Crystal; Symmetry; Theory; Remark; Result
Al8Zn5Mo; I-4m2, no. 119; DFT (r2SCAN); -; density 4.68 g/cm³
Ga2RhCoFe2Ti2; P-4m2, no. 115; DFT (r2SCAN); -; "electrons per atom (filled shells, Rh 4d) 8.3; band centre from the Fermi level (filled shells, Rh 4d) -3.67 eV; electrons per atom (filled shells, Ga 4s) 1.2; band centre from the Fermi level (filled shells, Ga 4s) -7.87 eV; electrons per atom (filled shells, Ga 4p) 2.6; band centre from the Fermi level (filled shells, Ga 4p) -3.84 eV"
Dy2MoO6; C2/c; hybrid DFT (HSE06); 4f levels left out; calculated least direct gap 3.35 eV
Ga4Pt2Pd2Sr3; P-3m1, no. 164; DFT (r2SCAN); -; resistivity times mean free path along worst axis 22.8 ×10⁻¹⁶ Ω m²